When the Mg6RhBi2 (10-10) surface (P-62m) (14.0 Å film) is calculated with r2SCAN, the mean distance to the nearest neighbour is 2.784 Å, the distance between the film's outermost nuclei is 11.86 Å and the shortest distance between two atoms is 2.606 Å.
We ran r2SCAN on the Sr3Al2Ge2 (010) surface (Immm) (7.2 Å film) and found that its mean distance to the nearest neighbour is 2.845 Å, its distance between the film's outermost nuclei is 5.394 Å and its shortest distance between two atoms is 2.500 Å.
When the InAlS2 (010) surface (Ima2) (4.5 Å film) is calculated with HSE06, the mean distance to the nearest neighbour is 2.306 Å, the distance between the film's outermost nuclei is 2.965 Å and the shortest distance between two atoms is 2.095 Å.
When the Sr4Ag (001) surface (I4/m) (6.0 Å film) is calculated with r2SCAN, the mean distance to the nearest neighbour is 3.369 Å, the distance between the film's outermost nuclei is 4.028 Å and the shortest distance between two atoms is 2.946 Å.
We ran HSE06 on the IrPTe (001) surface (Pbca) (6.1 Å film) and found that its mean distance to the nearest neighbour is 2.366 Å, its distance between the film's outermost nuclei is 4.460 Å and its shortest distance between two atoms is 2.283 Å.
We ran HSE06 on the (010) surface of sigma-Ni2P2O7 (P21/c) (9.8 Å film) (remark: not the ground state) and found that its mean distance to the nearest neighbour is 1.610 Å, its distance between the film's outermost nuclei is 9.093 Å and its shortest distance between two atoms is 1.513 Å.
We ran r2SCAN on the (100) surface of CaScTaIr2 (I-4m2) (8.7 Å film) and found that its mean distance to the nearest neighbour is 2.627 Å, its distance between the film's outermost nuclei is 6.918 Å and its shortest distance between two atoms is 2.419 Å.
When the (100) surface of HfTa2N (P4/nmm) (8.1 Å film) is calculated with r2SCAN, the mean distance to the nearest neighbour is 2.284 Å, the distance between the film's outermost nuclei is 6.590 Å and the shortest distance between two atoms is 1.983 Å.